First-principles data

* Mg-Sc-Pt compound MgScPt [Pnma]: r2SCAN+SOC enthalpy of formation -0.95 eV/atom
* cobalt selenide Co5Se8 [I-4m2], neutral interstitial selenium, calculated in a cell of 26 atoms: r²SCAN maximum host-atom displacement 1.538 Å